Calculated properties

crystal & symmetry & theory & length of lattice vector a [Å] & c [Å] & D$_{calc}$ [g/cm³] & average nearest-neighbor distance [Å] & minimum interatomic distance [Å] \\
\hline
Sc$_{3}$Ru$_{2}$Al & P4/mmm, no. 123 & r2SCAN meta-GGA & 3.264 & 9.805 & 5.787 & 2.773 & 2.715 \\